DFT results

We ran PBEsol on a molybdenum substitutional on vanadium (Mo_{V}) in L12 VIr3 (substitution level 1/8) and found that its lattice constant a is 3.801 Å, its mean distance from the doped site to its 12 nearest neighbours is 2.698 Å and its change in volume per atom is 0.570 %.
We ran r²SCAN on Zn substituting for Al in Zr2V3Al in R-3m (1 in 4) and found that its lattice constant a is 5.084 Å, its lattice constant c is 13.51 Å, its mean distance from the doped site to its 12 nearest neighbours is 2.835 Å and its change in volume per atom is -0.512 %.
When Li4OBr2 in No. 139 is calculated with HSE06, the lattice constant a is 3.900 Å, the lattice constant c is 13.84 Å, the density is 3.212 g/cm³, the mean distance to the nearest neighbour is 2.151 Å and the shortest distance between two atoms is 1.875 Å.
When ordered Hf1.5Zr0.5CN in No. 160 is calculated with r²SCAN, the lattice constant a is 3.252 Å, the lattice constant c is 31.93 Å, the density is 11.56 g/cm³, the mean distance to the nearest neighbour is 2.288 Å and the shortest distance between two atoms is 2.270 Å.
When a freestanding sheet of ordered Sb2Se1.5Te1.5 is calculated with r²SCAN, the lattice constant a is 4.168 Å, the lattice constant b is 7.217 Å and the height between the outermost atoms is 7.141 Å.
When W substituting for Nb in NbO in Pm-3m (16.7% W) is calculated with r²SCAN, the lattice constant a is 4.200 Å, the mean distance from the doped site to its 4 nearest neighbours is 2.067 Å and the change in volume per atom is -1.273 %.
We ran r²SCAN on Fe substituting for Co (site 1 of 2) in Y5Co2Si in Fmmm (1 in 8) (remark: doubtful: the cells may be in different spin or electronic states, so their differences needn't come from the stated change) and found that its lattice constant a is 10.44 Å, its lattice constant b is 10.49 Å, its lattice constant c is 13.81 Å and its change in volume per atom is 2.380 %.
We ran r²SCAN on V substituting for Co in C15 TaCo2 in Fd-3m (1 in 16) and found that its lattice constant a is 6.780 Å, its mean distance from the doped site to its 6 nearest neighbours is 2.393 Å and its change in volume per atom is 1.055 %.